First-principles data

| formula | symmetry | functional | result |
|---|---|---|---|
| Ca1 Ge1 Pd3 | P4mm | HSE06 | volume 18.7 Å³/atom |
| Ca1 Se4 W1 | I4<sub>1</sub>/a | optB88-vdW | m<sub>e</sub>* 0.79 m0 |
| Sn2ZnSSe2 | P3m1 | r2SCAN+rVV10+SOC | volume 30.2 Å³/atom |
| Al1 O3 Pb1 | P-31m | LDA | calculated band-gap energy 0.83 eV |